Computed values

a-Al–Ba–O–N (32.2 at.% Al, 13.8 at.% Ba, 37.8 at.% O and 16.2 at.% N) by r2SCAN+rVV10 (remark: a learned potential made the glass) → gravimetric density 4.002 g cm⁻³, Young's modulus (Y) 93.9 GPa, average cation coordination number 4.89, average bond length 2.248 angstrom, formation energy per atom -2.59 eV atom⁻¹
a-Si–La–Al–O (24.6 at.% Si, 5.6 at.% La, 4.9 at.% Al and 64.9 at.% O) by HSE06 (remark: a learned potential made the glass) → calculated bandgap with tail states 6.08 eV
a-SiC$_4$ (2.038 g/cc) by r2SCAN+rVV10 (remark: a learned potential made the glass) → Young's modulus (Y) 164 GPa, average number of nearest neighbors per atom 3.25, average bond length 1.664 angstrom, formation energy per atom 0.563 eV atom⁻¹, P -3.0 GPa
a-Hf–Zr–Ti–O (21 at.% Hf, 10 at.% Zr, 2.3 at.% Ti and 66.7 at.% O) by r2SCAN with HSE06's shift (remark: a learned potential made the glass) → calculated optical band gap E$_g$ from the Tauc plot 4.77 eV, n(633 nm) 2.136
amorphous Hf60Si32Ti8 oxide by r2SCAN+rVV10 (remark: a learned potential made the glass) → gravimetric density 6.675 g cm⁻³, Young's modulus (Y) 117 GPa, average cation coordination number 5.48, average bond length 1.978 angstrom, formation energy per atom -3.42 eV atom⁻¹
amorphous Hf73La21Ti6 oxide by r2SCAN (remark: a learned potential made the glass) → static dielectric constant 19.9
a-Hf–Sr–Zr–O (18.9 at.% Hf, 11.1 at.% Sr, 7 at.% Zr and 63 at.% O) by r2SCAN (remark: a learned potential made the glass) → static dielectric constant 15.3
a-SiN$_{0.852}$ (2.725 g/cc) by r2SCAN+rVV10 (remark: a learned potential made the glass) → Young's modulus (Y) 196 GPa, average number of nearest neighbors per atom 3.51, average bond length 1.887 angstrom, formation energy per atom -0.745 eV atom⁻¹, P -3.0 GPa
a-GeTeS (atomic ratio Ge:Te:S = 38:46:16) by r2SCAN (remark: a learned potential made the glass) → static dielectric constant 18.7
amorphous Zr80Al20 oxide by r2SCAN with HSE06's shift (remark: a learned potential made the glass) → calculated optical band gap E$_g$ from the Tauc plot 5.18 eV, n(633 nm) 2.118
a-GeSiSe (atomic ratio Ge:Si:Se = 45:15:40) by r2SCAN with HSE06's shift (remark: a learned potential made the glass; this method failed a lab check: Tauc gap, between like materials) → calculated optical band gap E$_g$ from the Tauc plot 0.899 eV
amorphous Ge8Te55Se37 by r2SCAN+rVV10 (remark: a learned potential made the glass) → gravimetric density 5.142 g cm⁻³, Young's modulus (Y) 17.6 GPa, average number of nearest neighbors per atom 2.28, average bond length 2.619 angstrom, formation energy per atom 0.0416 eV atom⁻¹
a-Al–B–O (28 at.% Al, 12 at.% B and 60 at.% O) by r2SCAN+rVV10 (remark: a learned potential made the glass) → gravimetric density 2.845 g cm⁻³, Young's modulus (Y) 125 GPa, average cation coordination number 4.22, average bond length 1.723 angstrom, formation energy per atom -3.01 eV atom⁻¹
amorphous Si27Ge12Te61 oxide by r2SCAN+rVV10 (remark: a learned potential made the glass) → gravimetric density 4.554 g cm⁻³, Young's modulus (Y) 50.1 GPa, average cation coordination number 4.12, average bond length 1.849 angstrom, formation energy per atom -1.65 eV atom⁻¹
a-Si–B–O–N (37.2 at.% Si, 2 at.% B, 28 at.% O and 32.9 at.% N) by r2SCAN (remark: a learned potential made the glass) → static dielectric constant 6.49
a-Al–Zr–Hf–O–N (30.2 at.% Al, 9.2 at.% Zr, 2.5 at.% Hf, 36.6 at.% O and 21.5 at.% N) by r2SCAN with HSE06's shift (remark: a learned potential made the glass) → calculated optical band gap E$_g$ from the Tauc plot 3.81 eV, n(633 nm) 2.043